Calculated properties

freestanding HfO$_2$ membrane with (001) faces and 6 cation layers, derived from the polar oIII polymorph (Pca2_1), polar axis [001], (1×2) surface cell of 52 Å² with 2 × (OH⁻ adsorbed on the P+ surface, H⁺ on the P− surface) and 1 Be_Hf + 1 V_O, dopants at the slab center | r2SCAN on r2SCAN+rVV10 geometries (remark: not checked against measurements; includes a rearrangement of a face; sensitive to the arrangement of H; its sign can depend on which middle layer the dopants took) | dopant-induced shift in the vacuum-level step ΔE$_{vac}$ (P+ surface minus P− surface) -1.71 eV
a free-standing (-111) film of 6 cation layers cut from monoclinic (P21/c) HfO2, with 2 H2O taken up on each face, doped with 2 La for Hf and 1 O vacancy per 44 Å² cell, dopants in the outermost cation layer | r2SCAN on r2SCAN+rVV10 geometries (remark: not checked against measurements; includes a lasting rearrangement of the host; sensitive to the arrangement of H) | doping-induced change in the vacuum level difference (dopant-side surface minus opposite surface) -0.30 eV